Computed values

We ran GGA-PBEsol on Pt₆PdNi (P4/mmm) and found that its density of electronic states g(E) within roughly 0.4 eV on either side of the Fermi level is 1.463 states/eV per atom, its spin polarisation in the vicinity of the Fermi level is -17.17 % and its highest spin moment of any atom is 0.744 Bohr magnetons.